DFT results

Within r2SCAN meta-GGA, Ga3BP4 (R3m) (-2% uniaxial strain along [0001]) is found to have a V/N of 18 Å^3/atom.

CsAlS2 (No. 15) was studied in r2SCAN meta-GGA, where its calculated lowest direct band-gap energy E_dir equals 4.100 eV.